MgMnAu5Zn3(0001) slab (space group #186) by RPBE => energy of hydrogen adsorption with the revised Perdew–Burke–Ernzerhof (RPBE) functional 0.37 eV, CO adsorption energy (RPBE) -0.15 eV, H adsorption energy minus CO adsorption energy (RPBE) 0.52 eV
YCoGa(101) slab (space group #62) by RPBE => energy of hydrogen adsorption with the revised Perdew–Burke–Ernzerhof (RPBE) functional -0.80 eV, energy of nitrogen adsorption with the revised Perdew–Burke–Ernzerhof (RPBE) functional -0.91 eV, DFT-RPBE ΔΔE_ads(H − N) 0.11 eV
CaRhSi(001) slab (space group #129) by RPBE => energy of hydrogen adsorption with the revised Perdew–Burke–Ernzerhof (RPBE) functional -0.15 eV, energy of oxygen adsorption with the revised Perdew–Burke–Ernzerhof (RPBE) functional -1.88 eV, DFT-RPBE ΔΔE_ads(H − O) 1.73 eV
Cu6GaAl(0001) slab (space group #187) by RPBE => energy of hydrogen adsorption with the revised Perdew–Burke–Ernzerhof (RPBE) functional -0.13 eV, CH3 adsorption energy (RPBE) 1.05 eV, H adsorption energy minus CH3 adsorption energy (RPBE) -1.18 eV